First-principles data

* bare monoclinic HfO2(001), surface Hf atom (bonded to 6 O; 0.7 Å below the adsorbate-free surface's top heavy atom) beside intact adsorbed Mo(CO)6, coverage 0.95 per nm²: HSE06 ΔSCF on r2SCAN+rVV10 geometries (remark: its lab check passed, but had no case like this; the surface is metastable, as it has a lower form; a bond of the surface opens; less sure for a transition metal in a compound) core-level Hf 4f7/2 binding-energy shift (relative to the substrate's own line) -0.46 eV
* α-quartz SiO2(10-10) with 7.6 vicinal silanols per nm², after adsorbing 0.8 HCl per nm², removal of one surface atom as H2O(g), 1.31 nm² slab cell: RPBE//r2SCAN+rVV10 (remark: not checked against measurements; an upper bound) removal energy (at the easiest site found, with any ligands taken from the surface) 0.62 eV
* amorphous 1:2:1 indium-gallium-zinc oxide, O atom (neighbours Ga at 1.88 Å (which has 3 O), Zn at 1.95 Å (5 O), Zn at 2.06 Å (4 O), In at 2.18 Å (6 O); 2.83 Å from the defect) at an O vacancy (charge +1; the missing O was bonded to 3 Ga; nearest metals Ga at 1.8 Å, Ga at 1.9 Å, Ga at 2.2 Å, Zn at 2.8 Å and Ga at 3.5 Å): HSE06 on r2SCAN geometries (remark: a learned potential made the glass; this form is never the stable one in HSE06) net s spin on the atom (in its PAW sphere) 0.007 electrons, net p spin on the atom (in its PAW sphere) 0.049 electrons
* hafnon (hafnium(IV) silicate), Sb_i diffusion, path: the lowest for long-range travel along one line, charge -1: r²SCAN (remark: a rival form or path lies close; not checked against measurements) migration barrier at a hydrostatic volume change of -1.5% 0.598 eV, migration barrier at a hydrostatic volume change of +1.5% 0.593 eV, migration barrier at +2% biaxial strain in the (001) plane 0.223 eV, migration barrier at -1% strain under uniaxial stress along [100] in the most favourable orientation 0.858 eV, migration barrier at +1% strain under uniaxial stress along [100] in the most favourable orientation 0.730 eV
* SiH2I2 adsorbed on Ni/Si-terminated NiSi(111) precovered with 7.8 Ni per nm², 1.16 nm² cell: rev-vdW-DF2 (remark: the surface itself rearranges; an adsorbate has partly split; an adsorbed state may be short-lived; it may split as it lands) net Bader charge on the adsorbate -0.11 e, work function change on adsorption -0.10 eV, highest harmonic wavenumber of the adsorbate 2142 cm-1
* Langmuir–Hinshelwood step NH3* + O* → NH2* + OH* on the (111) surface of Rh precovered with 9.9 O per nm², slab cell with a surface area of 1.01 nm²: RPBE//rev-vdW-DF2 (remark: the layer rearranges into a higher form than its reference, and a lower one may exist; the search may have missed a lower arrangement of the layer) activation barrier from the separately adsorbed reactants 1.49 eV
* rupture of the Si–N linkage of SiF3–N(SiH3)2 (a molecular model of silicon nitride) by H3PO4 and H3O⁺ acting together in water, 3 extra explicit H2O, [preassociated etchant] = 1 M, associative mechanism: r2SCAN-D4/SMD//B3LYP-D4 (remark: this method missed its lab check) Gibbs energy of the product complex relative to the separated reactants (25 °C) 2.6 kJ/mol
* H:Si0.5Ge0.5(100)-(2×1) with both atoms of every dimer singly H-terminated, Ga atom (in C2H6Ga; bonded to 2 C, and to Si of the surface) of the adsorbed product of the step Si-H* + GaMe3 → Si-GaMe2* + CH4, coverage 0.82 × 10¹⁴ cm⁻²: PBEsol ΔSCF on r2SCAN+rVV10 geometries (remark: its lab check passed, but had no case like this; one random arrangement of the alloy; its calibration, in a metal, may not carry over; the product may have lower forms) core-level Ga 2p3/2 binding energy (from the vacuum level of the adsorbate-free surface, calibrated to one measured line) 1121.58 eV
* α-gallium mononitride, vacancy–S defect pair (Va_Ga–S_N), charge 0, spin 1, about C1 symmetry, nucleus: S with 3 Ga at 2.25 to 2.29 Å, part of the defect, 3.07 Å from the atom with the most spin: PBEsol on HSE06 geometries (remark: the isotropic part lacks core polarization) isotropic ³³S hyperfine coupling a 3.85 MHz, axial ³³S hyperfine coupling b (A∥ = a + 2b) 1.42 MHz
* amorphous 3:2:1 indium-gallium-zinc oxide, O atom (bonded to 2 In, 1 Ga and 1 Zn; 3.25 Å from the defect) at interstitial H (charge -1; as a hydroxyl; nearest metals Ga at 2.3 Å, Ga at 2.6 Å, Zn at 2.6 Å, Ga at 2.7 Å and In at 2.9 Å): LAK on r2SCAN geometries (remark: such values missed their lab check; a learned potential made the glass; it may ionize in a larger cell; metals trap two of the electrons, and in HSE06 such forms are almost never as stable as charge +1) quadrupole coupling C_Q of ¹⁷O 3.56 MHz
* (0001)-oriented β-Si3N4 with 6.0 NH2 and 6.0 NH surface species per nm², band of the symmetric N-H stretch of weakly hydrogen-bonded NH2 bonded to Si (6 modes per cell) at the reacting site before the step N-H* + HfBr4 → N-HfBr3* + HBr, 1.5 nm² per periodic cell: rev-vdW-DF2 (remark: not checked against measurements) infrared intensity (per cell, field normal to the surface) 0.3 km/mol
* wurtzite aluminium nitride, vanadium substitutional on Al, total magnetic moment 1 μB for q = +1 and 2 μB for q = 0: HSE06 transition level above valence band (+1/0) 2.30 eV, transition level below conduction band (+1/0) 3.29 eV
* tungsten mononitride (Pm-3m), C trapped at a vacancy of N: r2SCAN+rVV10 on rescaled r2SCAN geometries (remark: not checked against measurements) log10 of the vacancies per host atom needed to trap half of the C (100 °C) -16.0, log10 of the vacancies per host atom needed to trap half of the C (400 °C) -9.2, log10 of the vacancies per host atom needed to trap half of the C (800 °C) -6.1
* (2×2)-O/Ru(0001), 0.25 ML in hcp hollow sites, band of the C-C stretch of CH bonded to two C and Ru (mixed with the bend of CH bonded to two C and Ru; the highest in wavenumber of 4 such; 2 modes per cell) at the reacting site after the step RuCp2 → Ru(C5H5)* + C5H5*, 1.0 nm² per periodic cell: PBEsol (remark: the product may have lower forms) mean length of the stretching bonds 1.433 Å
* alpha-Al2O3 (R-3c), C on Al's site next to Y on Al's site, charge +2, C1 symmetry, local vibrational mode: the highest of 3: r²SCAN share of the mode's kinetic energy (on the defect's C) 0.75, share of the mode's kinetic energy (on an O 1.29 Å from the defect's C, the higher in share of 2 such) 0.13, share of the mode's kinetic energy (on an O 1.29 Å from the defect's C, the lower in share of 2 such) 0.10, angle of the motion from the c axis (for the defect's C) 89 degrees
* bare Mo(110), Ru atom (bonded to 7 C, and to 3 Mo of the surface) of intact adsorbed (2,4-dimethylpentadienyl)(ethylcyclopentadienyl)ruthenium, coverage 0.89 per nm²: RPBE ΔSCF on r2SCAN+rVV10 geometries (remark: not checked against measurements; partly dissociated, with a bond stretched by over 18%; less sure for a transition metal in a compound) core-level Ru 3d5/2 binding-energy shift (relative to Ru bonded to 10 C in gaseous Ru(EtCp)(dmpd), after adding the adsorbate-free surface's work function) -1.17 eV
* bare a-InGaZnO4 surface, one impact of a neutral 15 eV Ar atom, incident along the normal, aimed at a point 0.1 Å from the middle of the widest gap between the top atoms, trajectory axis 1.13 Å from O sitting 1.8 Å below the top and 1.83 Å from Zn sitting 2.4 Å below the top, slab temperature 0 K: RPBE on r2SCAN geometries (remark: not checked against measurements; one trajectory, not a mean; a learned potential made the glass) lasting energy change (of the relaxed slab and whatever left it, at rest, over the untouched slab and the free projectile) 1.75 eV
* the reaction ZrF3* → ZrF2* + F* on Si-terminated ZrSi2(021) (axes c < a < b): harmonic transition-state theory on optB88-vdW//rev-vdW-DF2 (remark: the same calculation in rev-vdW-DF2 missed its lab check on barriers) log10 of the forward rate constant in s⁻¹ (200 °C) 2.7, log10 of the forward rate constant in s⁻¹ (300 °C) 4.5, log10 of the forward rate constant in s⁻¹ (400 °C) 5.7, log10 of the backward rate constant in s⁻¹ (300 °C, per site at unit coverages) 7.4
* Re_3 cluster on an h-BN monolayer, lowest in energy among the heaped or upright isomers: r2SCAN+rVV10 shortest Re-Re distance within the cluster 2.17 Å, shortest distance to a surface B atom 2.27 Å, net Bader charge on the cluster 0.17 e, net Hirshfeld spin moment on the cluster 1.1 μB, adhesion energy against the free cluster frozen in this shape (positive if bound) 1.55 eV
* the reaction Cu(hfac)(cod)(g) + 2/3 [AlH(CH3)2]3(g) → CuAl(s) + Al(hfac)(CH3)2(g) + cod(g) + 2 CH4(g), cod: 1,5-cyclooctadiene, hfac: hexafluoroacetylacetonate: optB88-vdW//rev-vdW-DF2 (remark: this method missed its lab check, putting depositions too far uphill) electronic reaction energy -2.65 eV, reaction free energy with each gas at 1 bar (200 °C) -3.93 eV, reaction free energy with each gas at 1 bar (300 °C) -4.21 eV, reaction free energy with each gas at 1 bar (400 °C) -4.47 eV
* Ni substituting for Cu at the Σ5 (310)[001] symmetric tilt grain boundary in θ-CuAl2, 1.1 solute atoms per nm²: r2SCAN + Landauer transport (remark: this method missed its lab check on pure metals' clean boundaries; may include another fault beside the boundary; may not be converged) specific resistance added to the clean boundary's 0.012 fΩ m², specific resistance 0.514 fΩ m², mean electron reflection probability 32.2 %, Landauer conductance per area 0.6274 ×10¹⁵ S/m²
* Ir self-diffusion along the coincidence interface of Ir(111) with O-terminated α-quartz SiO2(0001), matched at 13:4 surface cells, rotated by 13.9°, SiO2 strained by -0.4% and -0.4%: PBEsol (remark: the same calculation in r2SCAN missed its lab check; an idealized interface; metastable, as the host can rebuild around the defect) migration barrier of the Ir vacancy (along [-101]) 2.31 eV, migration barrier of the Ir vacancy (along [1-21]) 2.31 eV, migration barrier of the Ir self-interstitial (along [-101]) 1.93 eV, migration barrier of the Ir self-interstitial (along [1-21]) 1.93 eV
* β-gallia, H–Ti defect pair (H_i–Ti_Ga), charge +1, spin 1/2, on the Ga site with 6 O at a mean 2.00 Å, about C1 symmetry, nucleus: Ti with 6 O at 1.95 to 2.21 Å, part of the defect and with the most spin: r2SCAN on HSE06 geometries (remark: transition-metal guests' couplings missed their lab check; much of the isotropic part may be the PAW potential's error; the orbital term is left out, and may be large; in a test radical the isotropic part was over 25% off the all-electron value) isotropic ⁴⁷Ti hyperfine coupling a 26.8 MHz
* H2O* → OH* + H* step on iridium(111) carrying 2.5 preadsorbed N,N'-dimethylacetamidinate (Me-amd) ligands per nm², 1.61 nm² cell, Me-amd: N,N'-dimethylacetamidinate: optB88-vdW//rev-vdW-DF2 (remark: the same calculation in rev-vdW-DF2 missed its lab check on clean surfaces' barriers; it binds differently on the clean surface; the clean surface's cell may differ in width) energy of the transition state less that on the clean surface, both relative to the gas -0.05 eV